Simulation summary

compound, space group, case, functional, remark, result
gas-phase reaction InH3 → InH2 + H, -, -, PBE0-D3(BJ), not checked against measurements, "BDE at 298 K 288.2 kJ mol⁻¹; reaction entropy ΔSr (298 K, 1 bar) 120 J/(mol K)"
adsorbed RuCl₃ on the Ru/Si-terminated (110) surface of CsCl-type RuSi, -, -, rev-vdW-DF2, this method missed its lab check, "energy of adsorption (negative = exothermic) -4.37 eV; formation energy relative to Ru(s), HCl(g) and H₂(g) -1.65 eV"
"bare Si(100), with buckled dimers (p(2×2))", -, "C atom (bonded to H and 2 C, and to Si of the surface; one of 4 alike) of intact adsorbed benzene, coverage 0.85 per nm²", PBEsol ΔSCF on r²SCAN+rVV10 geometries, -, carbon 1s ionisation energy referred to the adsorbate-free surface's vacuum level after calibration against a single measured line 289.36 eV
gas-phase abstraction Ru(C6H6)(chd) + OH → Ru(cyclo[CH2CHCHCHCHCH])(C6H6) + H2O, -, "chd: 1,3-cyclohexadiene", transition-state theory with Eckart tunneling on PW6B95-D3(BJ)//ωB97X-D3(BJ), "not checked against measurements; in ωB97M-V at 300 °C it's limited by collisions, so only an upper bound; part of the path wasn't followed, so the barrier may be higher; overstated, as the saddle lies below the reactants", common logarithm of the high-pressure limiting rate coefficient in cm³ molecule⁻¹ s⁻¹ at 100 °C -9.3; common logarithm of the high-pressure limiting rate coefficient in cm³ molecule⁻¹ s⁻¹ at 200 °C -9.2; common logarithm of the high-pressure limiting rate coefficient in cm³ molecule⁻¹ s⁻¹ at 300 °C -9.2; common logarithm of the high-pressure limiting rate coefficient in cm³ molecule⁻¹ s⁻¹ at 400 °C -9.4
"SiH on Ni-terminated delta-Ni₂Si(100), cell setting b < a < c", -, 1.05 nm² cell, rev-vdW-DF2, -, "electron work function at a surface coverage of 1.0 nm⁻² 4.90 eV; mean Bader partial charge summed over each adsorbate, at 1.0 adsorbates per square nanometer 0.31 e; electron work function at a surface coverage of 7.6 nm⁻² 4.87 eV; mean Bader partial charge summed over each adsorbate, at 7.6 adsorbates per square nanometer 0.25 e; electron work function at a surface coverage of 9.6 nm⁻² 4.53 eV; mean Bader partial charge summed over each adsorbate, at 9.6 adsorbates per square nanometer 0.27 e"
NiAl, Pm-3m, "W on Ni's site at the antiphase boundary on (112), with a shift of 1/2[11-1]", RPBE on r²SCAN geometries, "not checked against measurements; may be too low, as whole planes slid", segregation energy at the site closest to the fault plane (negative = bound) -0.653 eV
Ti(N(CH3)2)2Cl2 adsorbed on Al-terminated Al3Ti(110), -, -, detailed balance with unit sticking on rev-vdW-DF2, this method missed its lab check on binding energies, base-10 logarithm of the desorption rate constant in s⁻¹ at 200 °C -0.5; base-10 logarithm of the desorption rate constant in s⁻¹ at 300 °C 3.3; base-10 logarithm of the desorption rate constant in s⁻¹ at 400 °C 6.0
intermetallic ZrAu₃, Pmmn, with the a axis shorter than b, RPBE, not checked against measurements, ballistic conductance per unit area across the (111) plane 0.507 ×10¹⁵ S/m²; orientation-averaged ballistic conductance per unit area 0.528 ×10¹⁵ S/m²
gaseous AlMe3(OMe2)⁺, -, "doublet, cation of: (dimethyl ether)trimethylaluminium", ωB97X-D3(BJ), -, distance from the Al centre to the nearest ligand C atom 1.933 Å; longest Al–C distance from the central atom to a ligand 2.350 Å; d(Al–O) 1.883 Å; smallest ∠(C–Al–C) 99 deg; widest angle at aluminum between two Al–C bonds 134 deg; smallest C–Al–O bond angle 97 deg
a-InGaZnO₄ (cooling rate 3 K/ps), -, "O atom (bonded to 3 In and 1 Ga at 1.87 to 2.40 Å), defect-free, quenched sample 1", HSE06 on r²SCAN geometries, "such values missed their lab check; a learned potential made the glass; the sign means little, as η is near 1", nuclear quadrupole coupling constant C_Q of ¹⁷O 2.23 MHz
amorphous In-Ga-Zn oxide (In:Ga:Zn = 1:4:1), -, "O atom (bonded to 2 Ga and 1 Zn; 2.80 Å from the defect) at interstitial H (charge -1; as a hydroxyl; nearest metals Ga at 2.4 Å, Zn at 2.5 Å, Zn at 2.5 Å, Ga at 2.8 Å and In at 3.0 Å)", DFT (r2SCAN), "not checked against measurements; a learned potential made the glass; it may ionize in a larger cell; metals trap two of the electrons, and in HSE06 such forms are almost never as stable as charge +1; without the cell's charged background, about 0.2 eV higher per unit of positive charge; with the core hole its sign may differ", "ΔEB(O 1s, initial state) with respect to the pristine-film O average -0.02 eV; O 1s binding energy shift in the initial-state approximation, relative to the same atom without the defect 0.01 eV"
amorphous TiO₂ with 4.1×10¹⁴ OH/cm², -, "reaction SiMe2(NMe2)2 → SiMe2(NMe2)* + NMe2* (SiMe2(NMe2)2 = bis(dimethylamino)dimethylsilane), 1.46 nm² cell", optB88-vdW//r²SCAN+rVV10, r2SCAN+rVV10 missed its lab check on barriers; a lower path may exist; one patch of a glass that a learned potential made, energy barrier with respect to the adsorbed state 1.02 eV; saddle-point energy relative to the isolated reactants -0.40 eV
excess carbon atom in a-TaN, -, "in one cell, at the highest saddle of the easiest endless path, with nearby atoms N 1.37, Ta 2.04, Ta 2.26, Ta 2.27 Å away, without zero-point energy", RPBE on rescaled r²SCAN geometries, not checked against measurements; for H in metallic glasses such barriers are mostly above the measured ones; a learned potential made the glass, "activation energy of permeation (per atom, from diamond) 3.34 eV; diffusion activation energy 3.44 eV"
amorphous In-Zn oxide (In:Zn = 5:1), -, "O atom (bonded to 3 In and 1 Zn at 1.95 to 2.56 Å), defect-free, quenched sample 1", HSE06 on r²SCAN geometries, such values missed their lab check; a learned potential made the glass, nuclear quadrupole coupling constant C_Q of ¹⁷O 2.55 MHz
aqueous conversion of [Au(H₂O)₂]⁺ and C₃H₄N₂ into [Au(C₃H₄N₂)(H₂O)]⁺ and H₂O, -, "ligand, in any protonation state: pyrazole", PBE0-D3(BJ)/SMD//B3LYP-D4 with no outer waters, the same calculation in ωB97M-V/SMD missed its lab check; the method's mean absolute error on like measurements is 8.8 log units, log10 of the complex formation constant at 25 °C 12.4
"initially bare Cu(110), after adsorbing 2.8 H per nm²", -, 0.72 nm² cell, r²SCAN+rVV10, -, "initial mean Bader charge of surface Cu later bonded to 1 added H -0.01 e; avg. Bader partial charge, surface Cu carrying 1 added H, after modification 0.10 e; dbb(Cu–Cu), mean over intact back bonds, before modification, surface Cu bonded to 1 added H 2.496 Å; mean bond distance from surface Cu carrying 1 added H to its back-bonded Cu neighbours, intact bonds, after modification 2.509 Å"
the gas-phase dissociation Ta(NtBu)H2 → Ta(NtBu)H + H, -, -, CCSD(T)//ωB97X-D3(BJ), not checked against measurements; a ground state's spin is unsure; lacks the spin-orbit correction, BDE(0 K) 3.31 eV
fragmentation of an isolated InH₃(CO) molecule into InH₃⁻ and CO upon electron attachment, -, -, r²SCAN-D4//ωB97X-D3(BJ), not checked against measurements, 0 K thermochemical threshold energy -0.39 eV
V₂B₃ (vanadium boride), Cmcm, "averaged over orientations, single crystal with fully diffuse surfaces", PBEsol + a Boltzmann size-effect model, not checked against measurements; its bulk resistivity comes from a calculation that missed its lab check, "295 K resistivity of a square nanowire, 5 nm × 5 nm cross-section 33.0 μΩ cm; 295 K resistivity of a square nanowire, 10 nm × 10 nm cross-section 22.2 μΩ cm; 295 K resistivity of a square nanowire, 20 nm × 20 nm cross-section 16.7 μΩ cm; 295 K resistivity of a square nanowire, 50 nm × 50 nm cross-section 13.6 μΩ cm"
bare C54-TiSi2(001), -, "reacted Si2Cl6 (split into Cl2Si2 (on Si and Ti), 3 × Cl (on Ti) and Cl (on Si and Ti)), coverage 0.64 per nm²", r²SCAN on r²SCAN+rVV10 geometries, "the thin slab distorts; the surface is metastable, as it has a lower form; other products may be lower", Φ (with adsorbate) 5.04 eV
OH-terminated β-Ga₂O₃(010) (5.8 terminal and 5.8 bridging groups per nm²) after exchange of 8.7 OH groups per nm² for bromine, -, 1.37 nm² cell, RPBE//r²SCAN+rVV10, "a rebuilt layer, which a real surface needn't reach", "modification-induced vacuum level shift, measured against the potential deep inside the slab 1.78 eV"
unsupported (001) nanosheet comprising 8 cationic layers of orthorhombic Pca21-Hf₀.₅Zr₀.₅O₂, -, "polar axis c, Hf and Zr in alternate planes, with 2 H2O taken up on each face per 26 Å² cell, faces named by its polarization as cut", HSE06 on r²SCAN+rVV10 geometries, "not checked against measurements; the film left that phase as it relaxed, and what it became depends on the search; sensitive to the arrangement of H", vacuum level step across the film (positive-polarization side minus negative-polarization side) 0.00 eV
Cu₂O(100) with 5.6 bridging OH/nm² (model of native copper oxide), -, "reaction O-H* + HfCpCl3 → O-HfCl3* + CpH (HfCpCl3 = trichloro(cyclopentadienyl)hafnium), 1.43 nm² cell, gas at 10 Pa", transition-state theory on r²SCAN+rVV10, this method missed its lab check on sticking probabilities; includes a rearrangement of the surface; with estimated vibrations, log10(A / s⁻¹) for the reaction from the adsorbed state at 250 °C 12.9; log10 of the rate constant from the adsorbed state in s⁻¹ at 250 °C 4.3
CNCO adsorbed on the Ru(101̄5) surface, -, -, rev-vdW-DF2, -, net QTAIM charge on the adsorbate -0.99 e; Δφ on adsorption at 1.35 nm² per adsorbate 0.44 eV; upper end of the adsorbate's harmonic vibrational spectrum 1761 cm^-1